Calculated properties

According to rev-vdW-DF2//PBE0-D3(BJ), the gas-phase reaction CH3C(NH)NH2 → CH3CN + NH3 (remark: not checked against measurements) has a reaction enthalpy at 298 K of 46.5 kJ/mol.

At the r2SCAN-D4//ωB97X-D3(BJ) level, the ligand-exchange pathway from ZrCl4 + AlH(CH3)2 to ZrHCl3 + Al(CH3)2Cl in the gas phase (remark: not checked against measurements) shows an enthalpy of reaction at 298 K of 30.6 kJ/mol.

According to PBE0-D3(BJ), the gas-phase reaction CH2ICHO → CH2CO + HI (remark: not checked against measurements) has a reaction enthalpy at 298 K of 60.4 kJ/mol and a reaction entropy ΔS at T = 298 K and p = 1 bar of 131 J/(mol K).

According to CCSD(T)//PBE0-D3(BJ), the gas-phase reaction PH2(OEt) → PH + EtOH (remark: not checked against measurements) has a reaction enthalpy at 298 K of 214.0 kJ/mol.